[r2SCAN+rVV10] K₃P₁₁ (space group No. 60): elastic constant C11 = 28.8 GPa, elastic constant C12 = 16.9 GPa, elastic constant C13 = 6.4 GPa, elastic constant C22 = 25.3 GPa, elastic constant C23 = 14.3 GPa, elastic constant C33 = 20.5 GPa
[r2SCAN] Ag₆La₅Sr (space group No. 65): position of the reflectivity dip = 620 nm, R at the reflectance dip = 47 %
[r2SCAN] HfPd5In2 (space group I4/mmm): size of the In NMR quadrupolar coupling C_Q = 119 MHz, position of the highest-frequency peak in the indium NQR spectrum = 19.9 MHz
[r2SCAN] CoCrP₂ (space group No. 26): V/N = 12 Å³ per atom
[r2SCAN] Y₆SiAs₂Se₃ (space group No. 12): number of electrons in occupied 4d states per Y atom = 2.0, number of electrons in occupied 3p states per Si atom = 3.3, normalized first moment of the occupied Si 3p projected density of states about E_F = -1.94 eV, number of electrons in occupied 4s states per As atom = 1.5, normalized first moment of the occupied As 4s projected density of states about E_F = -11.37 eV, number of electrons in occupied 4p states per As atom = 4.0
[r2SCAN] ScBi₂O₆ (space group No. 150): Im ε_inter at ħω = 3 eV = 3.3, Im ε_inter at ħω = 5 eV = 3.0
[r2SCAN] SnHfScC (space group No. 186): L* = 77, CIE a* = 0.00, CIE b* = 3, chroma in the CIE L*a*b* colour space = 3
[r2SCAN+rVV10] KLaHgSe3 (space group Cmcm): V/N = 30 Å³ per atom